Calculated properties

| Crystal | Space group | Case | Method | Remark | Result |
|---|---|---|---|---|---|
| rhombohedral Sr3IrO6 | #148 | chlorine-on-oxygen substitution (site 1 of 2), sublattice concentration 1/24 | revPBE0 | not the ground state | computed widest gap near the Fermi level 2.087 eV; computed gap between filled and empty levels 2.087 eV; net spin moment of the cell 11 μB; largest spin moment on one atom 1.494 μB |
| rhombohedral LaY3O6 | #146 | neutral lithium at an interstitial site, supercell of 30 atoms | HSE06 | - | computed widest gap near the Fermi level 4.317 eV; computed gap between filled and empty levels 1.274 eV; net spin moment of the cell 1 μB; largest spin moment on one atom 0.083 μB |
| MgZn6O7 | R3 | - | SCAN | - | computed widest gap near the Fermi level 1.437 eV; computed gap between filled and empty levels 1.437 eV |
| monoclinic Li2ThTl2S4 | #12 | neutral sulfur antisite on the thallium site, supercell of 36 atoms | HSE06 | - | computed widest gap near the Fermi level 2.224 eV; computed gap between filled and empty levels 0.476 eV; net spin moment of the cell 1 μB; largest spin moment on one atom 0.224 μB |
| PtN2O2 | R-3m | Ag substituting for Pt, 1 in 7 | HSE06 | - | computed widest gap near the Fermi level 1.447 eV; computed gap between filled and empty levels 0.000 eV; net spin moment of the cell 2.999 μB; largest spin moment on one atom 0.685 μB |
| triclinic HgZnSeTe | #1 | copper-on-zinc substitution (next to 2 Se and 2 Te), sublattice concentration 1/8 | HSE06 | - | computed widest gap near the Fermi level 0.657 eV; computed gap between filled and empty levels 0.000 eV |
| trigonal Ga6Se5S | #156 | - | r2SCAN+D3(BJ) | - | computed widest gap near the Fermi level 1.481 eV; computed gap between filled and empty levels 1.481 eV |
| Cs2GeBr6 | Fm-3m | - | BEEF-vdW | - | computed widest gap near the Fermi level 2.805 eV; computed gap between filled and empty levels 0.954 eV |